Simulation summary

- 4H-silicon carbide, interstitial fluorine atom, 4H polytype, charge +1, no free-carrier scattering, averaged over directions: r2SCAN + T-matrix and Boltzmann transport (remark: this method missed its lab check on dopants that give free carriers; the defect's scattering is probably a little low; rough, as an atom is too loosely held to be harmonic) defect density required to reduce the lattice thermal conductivity by 10% at 300 K 8.9e+18 per cm³, defect density required to reduce the lattice thermal conductivity by 50% at 300 K 1.6e+20 per cm³
- gas-phase reaction Nb(CH3O)5 + N2H4 → Nb(NH2NH)(CH3O)4 + CH3OH: r2SCAN-D4//ωB97X-D3(BJ) (remark: the same calculation in ωB97M-V missed its lab check on activation energies; the saddle lies below the separated products) ΔH‡ (298 K, singlet path, vs. separated reactants) 1.0 kJ mol⁻¹
- InGaZnO4 (amorphous, quench rate = 3 K/ps), O atom (bonded to 2 In and 1 Zn; to 3 In and 1 Ga without the defect; 3.50 Å from the defect) at an O vacancy holding one H (charge -1; as H on metal; the missing O was bonded to 1 In, 1 Ga and 1 Zn; nearest metals Ga at 1.6 Å, In at 1.9 Å, Zn at 1.9 Å, Ga at 3.2 Å and In at 3.5 Å): LAK on r2SCAN geometries (remark: such values missed their lab check; a learned potential made the glass; metals trap two of the electrons, and in HSE06 such forms are almost never as stable as charge +1; includes a lasting rearrangement of the glass) C_Q (e²qQ/h) of ¹⁷O 3.23 MHz
- gaseous RhCp(C2Me2)(CO), name: (2-butyne)(carbonyl)(cyclopentadienyl)rhodium: ωB97M-V//ωB97X-D3(BJ) C 2p AO contribution to the excess-electron MO (rearranged anion) 67 %, Rh 4d AO contribution to the excess-electron MO (rearranged anion) 28 %, r.m.s. radius of the captured electron's orbital in the anion after structural rearrangement 2.2 Å
- zinc-blende ZnTe, gadolinium substituting for zinc: HSE06 (remark: this method missed its lab check on levels) emission FWHM at 300 K for hole capture in charge state 0 0.30 eV
- single interstitial Bi atom in a-Ti42Si8N50, relaxed from the largest voids, mean over sites: RPBE on r2SCAN geometries (remark: not checked against measurements; a learned potential made the glass) solution energy referenced to bulk Bi 1.29 eV
- amorphous In-Zn mixed oxide with a molar In-to-Zn ratio of 5:1, O atom (of a hydroxyl; neighbours Zn at 2.04 Å (which has 5 O), In at 2.23 Å (5 O), In at 2.36 Å (6 O); H at 0.992 Å; 0.99 Å from the defect) at interstitial H (charge +1; as a hydroxyl; nearest metals Zn at 2.4 Å, In at 2.6 Å, Zn at 2.7 Å, In at 2.7 Å and In at 2.8 Å): r2SCAN ΔSCF (remark: a learned potential made the glass; without the cell's charged background, about 0.2 eV higher per unit of positive charge) core-electron binding energy shift ΔCEBE of O 1s from the O mean in the defect-free film 1.56 eV
- monoclinic HfO2 (P21/c), interstitial Ag, charge 0, spin 1/2, about C1 symmetry, nucleus: Ag with 3 O at 2.13 to 2.32 Å and 4 Hf at 2.57 to 2.83 Å, part of the defect and with the most spin: DD-PBE0 on HSE06 geometries (remark: this charge is never the stable one) N↑ − N↓ in the atom's Voronoi cell 0.221 electrons
- neutral hydrolysis in water of the Si–C linkage in SiF3–CH2OH (cluster model of a low-k film as made or after plasma exposure), 3 further explicit waters, in pure water, associative path: DLPNO-CCSD(T)/CBS//B3LYP-D4 plus ωB97M-V/SMD solvation (remark: this method missed its lab check; the change with temperature is unreliable) log10 of the Eyring rate constant per bond (s⁻¹) in pure water at 80 °C -10.2, log10 of the Eyring rate constant per bond (s⁻¹) in pure water at 160 °C -7.5
- Mo(C6H6)2 adsorbed on the Mo(321) surface precovered with 1.2 × 10^14 C6H6/cm², 1.67 nm² cell: rev-vdW-DF2 (remark: this method missed its lab check on clean surfaces; an adsorbate's ring lies on the surface, and has nearly left its metal) surface binding energy of the adsorbate, E_b (negative if bound) -4.52 eV, change in adsorption energy relative to the clean surface (positive = weaker binding) 0.78 eV
- iron adatom on a free-standing trigonal-prismatic (2H) MoTe2 monolayer: dielectric-dependent range-separated hybrid r2SCAN (remark: a charge is only barely stable) most positive thermodynamically stable charge 1 e, most negative stable charge state -1 e
- wurtzite gallium nitride, pair made of boron substituting for gallium and a gallium interstitial, charge 0, spin 1/2, about Cs symmetry, nucleus: Ga with 4 N at 1.97 to 2.01 Å, 2.5 Å from the atom with the most spin: PBEsol on HSE06 geometries (remark: the isotropic part lacks core polarization) isotropic hyperfine parameter a(⁶⁹Ga) 63.6 MHz, dipolar hyperfine coupling T(⁶⁹Ga) (A∥ = A_iso + 2T) 5.20 MHz
- α-quartz SiO2(10-10) with 7.6 vicinal silanols per nm², ordered monolayer of the aminosilane C8H21NSi (O-H* + R-SiMe2(NMe2) → O-SiMe2R* + HNMe2, R = butyl), 2.55 molecules per nm², 2 per cell: optB88-vdW on rev-vdW-DF2 geometries (remark: not checked against measurements) average reaction energy per adsorbate (uncoated surface and gas as reference, negative = favourable) -1.16 eV
- bare TiN(100), reaction TaCl5 → TaCl4* + Cl* (dissociative adsorption), 1.16 nm² cell: r2SCAN+rVV10 (remark: not checked against measurements) adsorption energy before reaction (negative if bound) -4.63 eV, reaction energy from separated reactants to product -4.60 eV
- Ga vacancy near the interface of an Al2O3 layer on an In0.5Ga0.5As(110) substrate, 5.0 Å into the In0.5Ga0.5As from interface 1, the upper (110) face of In0.5Ga0.5As against Al2O3, at a site bonded to 4 As, Fermi level at the VBM of In0.5Ga0.5As, against α-Ga: r²SCAN (remark: one site in one model; not checked against measurements) E_form(q = -1) 3.19 eV
- InAlP2 (P-4m2), antimony substituting for aluminum: r2SCAN with HSE06 band edges trap level E_t − E_v (+2/+1) 0.86 eV, trap depth E_c − E_t (+2/+1) 1.40 eV, trap level E_t − E_v (+1/0) 1.27 eV, trap depth E_c − E_t (+1/0) 0.99 eV, trap level E_t − E_v (0/-1) 2.10 eV, trap depth E_c − E_t (0/-1) 0.16 eV
- wurtzite ZnO (P63mc), Co on Zn's site, net spin 4 μB at charge +1 and 3 μB at charge 0: HSE06 (remark: such values missed their lab check) Franck–Condon shift d_FC in charge state +1, from the geometry of charge state 0 0.87 eV, Huang–Rhys factor in charge state +1, starting from the geometry of charge state 0 14, ħω_eff, charge state q = +1, along the +1/0 configuration coordinate 59 meV, Franck–Condon shift d_FC in charge state 0, from the geometry of charge state +1 0.88 eV, Huang–Rhys factor in charge state 0, starting from the geometry of charge state +1 15, ħω_eff, charge state q = 0, along the +1/0 configuration coordinate 56 meV
- anatase titanium dioxide, nitrogen substituting for oxygen, net spin 0 μB at charge +5 and 1 μB at charge +4: HSE06 + one-dimensional multiphonon theory (remark: it has rearranged away from the named sites; one charge is never the lowest (negative U); the host also self-traps holes; such values missed their lab check badly, and real capture can be far faster) direct MPE hole capture cross section at 300 K (initial charge +4) 3.6e-20 cm², direct MPE hole capture cross section at 150 K (initial charge +4) 2.2e-21 cm², direct MPE hole capture cross section at 450 K (initial charge +4) 1.7e-19 cm², hole capture coefficient C_p at 300 K by direct multiphonon capture, initial charge state +4 3.5e-13 cm³/s, E_a of the hole-capture cross-section σ_p(T) around 300 K (initial charge state q = +4) 0.10 eV
- reaction SiH3N(CH3)2* → N(CH3)2* + SiH3* on Si-terminated Mo3Si(110) precovered with 3.7 N(CH3)2 per nm², 1.35 nm² cell: r2SCAN+rVV10//rev-vdW-DF2 (remark: the same calculation in rev-vdW-DF2 missed its lab check on clean surfaces' barriers; the layer rearranges into a higher form than its reference, and a lower one may exist; the search may have missed a lower arrangement of the layer) activation barrier relative to the adsorbed reactant 1.31 eV, change in transition-state energy from the clean surface, with both energies relative to the gas 0.57 eV
- GaEt3 adsorbed on bare Al(111), coverage 0.91 per nm², reacted: split into GaC4H10 (on Al) and C2H5 (on Al), 1 Ga-C bond opened: rev-vdW-DF2 (remark: the same calculation in r2SCAN+rVV10 missed its lab check; other products may be lower) reactive chemisorption energy, gas-phase reference (negative = exothermic) -1.07 eV
- SiH2I2 adsorbed on Ru/Si-terminated CsCl-type RuSi(110) precovered with 3.1 PF3 per nm², 0.97 nm² cell: rev-vdW-DF2 (remark: it may split as it lands) adsorbate net charge from Bader charge analysis 0.16 e, ΔΦ (after minus before adsorption) -0.22 eV, top harmonic vibrational frequency of the adsorbed species 2156 cm-1
- reaction Rh(cod)(Cp)* → Rh(cod)* + (Cp)* on Rh(111) precovered with 5.7 NH per nm², 1.57 nm² cell, cod: 1,5-cyclooctadiene: r2SCAN+rVV10//rev-vdW-DF2 (remark: the same calculation in rev-vdW-DF2 missed its lab check on clean surfaces' barriers; the barrier may be too high, as the path starts above the reactants' lowest state; a lower path may have been missed; the slab's lower magnetic state isn't used) activation barrier relative to the adsorbed reactant 2.33 eV, E_TS − E(gas-phase reactant) 1.06 eV
- cobalt disilicide (Fm-3m), random substitution of silicon by indium, 2.9 per 100 lattice sites, or 4% of the Si sites: PBEsol typical In–In nearest-neighbor distance 4.15 Å, typical distance d(In–Co) to the closest Co atom 2.46 Å, typical distance d(In–Si) to the closest Si atom 2.72 Å, typical Co–Co nearest-neighbor distance 3.67 Å, typical distance d(Co–Si) to the closest Si atom 2.28 Å, typical Si–Si nearest-neighbor distance 2.62 Å
- single Fe adatom on the Cu(100) surface: r2SCAN+rVV10 minimum adatom–Cu distance at the TS of the lowest-barrier hop 2.33 Å, adatom z coordinate at the saddle point of the easiest hop, with the clean surface's topmost atom at z = 0 1.84 Å, net atomic charge from Bader analysis at the saddle of the easiest hop 0.31 e, magnitude of the Hirshfeld atomic spin population N↑ − N↓ of the adatom at the easiest hop's saddle point 3.48 μB
- Ga–Sb bond cleavage in GaCl2(H2O)-SbH2 (a cluster model of GaSb) by OH⁻ in aqueous solution, 3 further explicit waters, etchant at 1 mol/L, hydrolysis: ωB97M-V/SMD//B3LYP-D4 (remark: this method missed its lab check; includes the metal's uptake of water; the metal may hold too few waters) ΔE_elec of the reactant complex vs. separated reactants -134.6 kJ mol⁻¹, TS1 (Ga–O bond making, Ga–Sb bond breaking) ΔE_el vs. infinitely separated reactants -35.5 kJ mol⁻¹, electronic energy of the intermediate relative to the separated reactants (with the bond broken and no new group other than water on the metal) -51.5 kJ/mol, electronic energy of TS2 (H transfer) relative to the separated reactants -35.0 kJ mol⁻¹
- reaction TiCpCl3* → TiCl3* + (Cp)* on Al-terminated Al3Ti(110) precovered with 7.1 CH3 per nm², 1.4 nm² cell: RPBE//rev-vdW-DF2 (remark: an adsorbed state may be short-lived; the layer has a lower arrangement that the search missed; the program warned about an electronic state; the layer rearranges into a lower form than its reference; the search may have missed a lower arrangement of the layer; the layer is metastable; only an estimate, as no saddle converged; the reactant is unbound in this method, so this means little) activation barrier relative to the adsorbed reactant 5.16 eV
- gas-phase ligand-exchange reaction Ti(CH3)Br3 + Al(CH3)3 → Ti(CH3)2Br2 + Al(CH3)2Br: transition-state theory with Eckart tunneling on PW6B95-D3(BJ)//ωB97X-D3(BJ) (remark: not checked against measurements; a lower saddle may exist; overstated, as the saddle lies below the reactants) log₁₀ of the rate coefficient in cm³ molecule⁻¹ s⁻¹ at 100 °C in the high-pressure limit -15.1, log₁₀ of the rate coefficient in cm³ molecule⁻¹ s⁻¹ at 200 °C in the high-pressure limit -15.1, log₁₀ of the rate coefficient in cm³ molecule⁻¹ s⁻¹ at 300 °C in the high-pressure limit -15.1, log₁₀ of the rate coefficient in cm³ molecule⁻¹ s⁻¹ at 400 °C in the high-pressure limit -15.1
- Si–O bond cleavage in Si(OSiH3)(OH)2-OH (a cluster model of SiO2) by H2PO4⁻ in aqueous solution, 3 further explicit waters, etchant at 1 mol/L, associative path: ωB97M-V/C-PCM//B3LYP-D4 (remark: this method missed its lab check) Gibbs energy change ΔG for forming the prereaction complex from the separated reactants at 25 °C 1.6 kJ mol⁻¹, relative Gibbs energy of TS1 (Si-O formation, 25 °C, separated reactants taken as zero) 33.7 kJ mol⁻¹, Gibbs energy change from the separated reactants to the first intermediate (adduct) at 25 °C 22.2 kJ mol⁻¹, G(TS2) − G(separated reactants) for H transfer at 25 °C 39.7 kJ mol⁻¹, ΔG of the second intermediate vs. separated reactants (adduct, 25 °C) 41.0 kJ mol⁻¹, ΔG‡ for Si-O bond cleavage via TS3 measured from the separated reactants at 25 °C 42.8 kJ mol⁻¹
- surface reaction Si2H6(ads) → SiH3SiH2(ads) + H(ads) on Ni/Si-terminated NiSi(111) initially covered with 6.9 Cl adatoms per nm², 1.16 nm² cell: harmonic transition-state theory on optB88-vdW//rev-vdW-DF2 (remark: the same calculation in rev-vdW-DF2 missed its lab check on clean surfaces' barriers; the surface itself rearranges) base-10 logarithm of the forward reaction rate constant in s⁻¹ at 200 °C 7.8, base-10 logarithm of the forward reaction rate constant in s⁻¹ at 300 °C 8.5, base-10 logarithm of the forward reaction rate constant in s⁻¹ at 400 °C 9.0
- zinc-blende SiGe, interstitial vanadium atom, an ordered alloy, in the lowest form on its migration path: PBEsol (remark: not checked against measurements) relaxation volume in charge state 0 1.8 Å3
- Al–CH3CH(CH2)CH3 bond scission in Al(CH3CH(CH2)CH3)3* giving Al(CH3CH(CH2)CH3)2* + CH3CH(CH2)CH3* on Al-terminated NiAl(100): optB88-vdW//rev-vdW-DF2 (remark: this method puts whole depositions too far uphill) Δ_rE for separately adsorbed species -0.91 eV
- Mg substituting for Cu at the coincidence interface of Al-terminated θ-CuAl2(001) with TiN(001), most stable site, one solute atom per 0.72 nm², matched at 1:4 surface cells, rotated by 0°, TiN strained by 0.3% and 0.3%: r²SCAN (remark: an idealized interface, with no sites tried inside the TiN) nearest Cu neighbor distance of the Mg solute 2.42 Å, nearest Al neighbor distance of the Mg solute 2.61 Å, V_Voronoi of the Mg solute 14.8 Å3